Simulation summary

crystal, symmetry, theory, theoretical bandgap energy [eV]
AgSbTeO6, P-31c, r2SCANh, 1.73